Simulation summary

According to r²SCAN, AuSi₄As₂ (#12) has a mean distance from the As site to its 5 nearest neighbours of 2.586 Å.